Calculated properties

Formula	Symmetry	System	Theory	Remark	Result
yttrium gallium silicide (Y$_2$GaSi$_2$)	-	(100)-oriented film, about 8 Å thick (on the ordered crystal's own axes), with Lu for the outermost Y	PBEsol	-	calculated bandgap 0.00 eV
ordered ReS0.5SeTe0.5	P-1	Cr_Re defect (next to 3 Re, 1 S, 3 Se and 2 Te), 1/12 substitution	LDA	doubtful: it includes the strain energy of another functional's geometry	ΔE$_{sub}$ 0.15 eV
tetragonal intermetallic Zr$_2$TiZn$_3$	P4/mmm	(101) surface, 9.2 Å film	r²SCAN	-	γ$_{surf}$ 2.08 J m-2
tetragonal ordered In$_{0.25}$Al$_{0.75}$Sb	I$\bar{4}$2m	neutral indium antisite on the aluminum site (site 2 of 2), 32-atom cell, from the pure elements	HSE06	doubtful: it includes the strain energy of another functional's geometry	defect formation energy 0.21 eV
tetragonal dititanium carbide	I4$_1$/amd	silicon replacing carbon, 1 in 8	r²SCAN	-	density of electronic states g(E) within roughly 0.4 eV on either side of the Fermi level 0.564 states/eV per atom
trigonal intermetallic Ta$_2$W$_3$Mo$_4$	P$\bar{3}$m1	-	EAM (force field)	-	single-crystal elastic constant C44 115.1 GPa; VRH Poisson's ratio 0.303; longitudinal wave velocity of the polycrystalline aggregate 5.309 km/s; isotropic aggregate V$_S$ 2.823 km/s; elastic-constant Debye temperature T$_D$ 370.9 K
AlIn2As3	Cmc21	-	HSE06	-	calculated bandgap 1.18 eV
tetragonal calcium platinum phosphide (CaPt$_3$P)	I4mm	neutral phosphorus monovacancy, 25-atom cell	TM	-	density of electronic states g(E) within roughly 0.4 eV on either side of the Fermi level 0.379 states/eV per atom